Calculated properties

| Formula | Case | Functional | Remark | Diagonal component of the surface stress tensor along the 5.43 Å cell edge (tension positive) [N/m] | τ⊥ (surface stress normal to the 5.43 Å cell edge, tension positive) [N/m] | abs. shear surface stress (along the 5.43 Å cell axis) [N/m] |
|---|---|---|---|---|---|---|
| substrate-free cubic CeO2 film (Fm-3m fluorite phase, (100) orientation, 6 cation layers) | with 1 × (O added as a peroxide) on each face per 29 Å² cell | r2SCAN+rVV10 | not checked against measurements | 1.04 | 1.04 | 3.31 |